Simulation summary

Zr(CH₃)Cl₃* splitting into ZrCl₃* and CH₃* on the (110) facet of D0₂₃-ZrAl₃, Al-terminated by rev-vdW-DF2 (remark: the saddle has no imaginary mode on a rigid slab) -> r(Zr···C) of the scissile bond in the transition structure 4.02 Å, Bader charge on the adsorbate in the transition state (net) -1.40 e, ΔE_ZPE‡ for the forward reaction -0.04 eV